Computed values

[HSE06 with spin-orbit coupling where it matters, over all directions] lanthanum tantalum oxynitride [Fmmm]: CBM effective mass = 0.33 m_0